First-principles data

Calculations on MoTi2C2Si (space group P3m1, no. 156) with PET-MAD-S 1.6 (machine-learned potential) yield a second-order elastic constant C44 of 147.6 GPa, a ν_H of 0.268, a polycrystalline longitudinal sound velocity of 7.551 km s⁻¹, an isotropic aggregate V_S of 4.253 km s⁻¹ and a Debye temperature from elastic constants of 615.3 K.